First-principles data

When B3Mn8Si2 (Pmmn) is calculated with r²SCAN, the mass density is 6.23 g cm⁻³, the energy relative to competing phases is 65 meV per atom, the E_coh is 4.45 eV atom⁻¹ and the N(E_F) is 0.37 per eV per atom.
When η-Nb3Fe3N (Fd-3m) is calculated with r²SCAN+rVV10, the shear modulus of elasticity is 120 GPa and the Young modulus is 304 GPa.
We ran r²SCAN with independent particles and HSE06's gap, at long wavelengths on BaAg2GeS4 (I-42m) (gap: HSE06, wavelength: 589, thickness: 500) and found that its static refractive index in the independent-particle approximation is 2.39 and its long-wavelength birefringence in the independent-particle approximation is 0.167.
When GeNi4O8Ti (F-43m) (element: O) is calculated with r²SCAN, the surface oxygen vacancy formation energy is 2.47 eV.
When the (21-31) surface of Fe-Co-Ni compound FeCo3Ni3 (P63/m) is calculated with r²SCAN, the surface energy γ is 2.51 J m⁻².
When the Mg-Pd-Au compound MgPd2Au (I4/mmm) is calculated with r²SCAN, the mass density is 11.39 g cm⁻³, the energy relative to competing phases is -14 meV per atom, the E_coh is 3.87 eV atom⁻¹ and the N(E_F) is 0.24 per eV per atom.
When the Li-Cd-Sn compound Li3Cd3Sn (P63/m) is calculated with r²SCAN, the E_form is -0.28 eV atom⁻¹.
We ran r²SCAN on double perovskite CaO6Sr2Te and found that its E_form is -2.62 eV atom⁻¹.